Computed values

## potassium copper oxide KCuO2 in Cmcm, #63
DFT-r2SCAN results
formation energy: -1.16 eV/atom

## lanthanum magnesium antimonide La6Mg23Sb in Fm-3m, #225
DFT-r2SCAN results
rigidity modulus: 23 GPa
Young's modulus E: 58 GPa

## Ga2SnBr6 in R3
HSE06+D3 results
calculated direct band gap: 3.16 eV
calculated energy gap including spin-orbit interaction: 3.09 eV
density: 4.27 g/cm3
energy above the convex hull of competing phases: 22 meV per atom

## CsRh2As2 in I4/mmm
DFT-r2SCAN results
rigidity modulus: 35 GPa
Young's modulus E: 85 GPa